Crystal, Case, Functional, Remark, Result
thermal atomic layer deposition of Mo on the (321) face of molybdenum from allyldicarbonyl(cyclopentadienyl)molybdenum(II) and then NH3, "doses: 10 Pa for 2 s then 100 Pa for 10 s, with 5 s purges", a mean-field microkinetic model on optB88-vdW//rev-vdW-DF2 (worse than guessing on published processes), "this model missed its lab check; every site acts as a step edge in the model; the precursor already loosens a ligand as it lands; the model has no sink for the precursor's carbon, so any that stays limits growth; saturation is unsure, as dense layers rebuild the surface; no growth of Mo, with solid C favoured; that may be false, as this functional puts deposition too far uphill", net Mo gain per ALD cycle at a substrate temperature of 100 °C 0.00 atoms/nm²; net Mo gain per ALD cycle at a substrate temperature of 200 °C 0.00 atoms/nm²; net Mo gain per ALD cycle at a substrate temperature of 300 °C 0.00 atoms/nm²; net Mo gain per ALD cycle at a substrate temperature of 400 °C 0.0056 atoms/nm²
"thermal ALD of Mo3Si on Si-terminated Mo3Si(110) from Mo(CO)6, then Si3H8", "doses: 10 Pa for 2 s then 100 Pa for 10 s, with 5 s purges", a mean-field microkinetic model on optB88-vdW//rev-vdW-DF2 (worse than guessing on published processes), "this model missed its lab check; growth from the precursor alone may be false; the model has no sink for the precursor's carbon, so any that stays limits growth; no growth of Mo3Si; that may be false, as this functional puts deposition too far uphill", net Mo gain per ALD cycle at a substrate temperature of 400 °C 0.044 atoms/nm²; net Si gain per ALD cycle at a substrate temperature of 400 °C 0.089 atoms/nm²
"thermal ALD of MoSi2 on Si-terminated tetragonal MoSi2(112) from MoO2Cl2, then SiH3N(CH3)2", "doses: 10 Pa for 2 s then 100 Pa for 10 s, with 5 s purges", a mean-field microkinetic model on r²SCAN+rVV10//rev-vdW-DF2 (worse than guessing on published processes), "this model missed its lab check; some by-products' volatility is assumed; saturation is unsure, as dense layers rebuild the surface; no growth of MoSi2, with solid SiO2 favoured; that may be false, as this functional puts deposition too far uphill; not yet steady", net Mo gain per ALD cycle at a substrate temperature of 100 °C 0.012 atoms/nm²; net Si gain per ALD cycle at a substrate temperature of 100 °C 0.00 atoms/nm²; net Mo gain per ALD cycle at a substrate temperature of 300 °C 0.0051 atoms/nm²; net Si gain per ALD cycle at a substrate temperature of 300 °C 0.010 atoms/nm²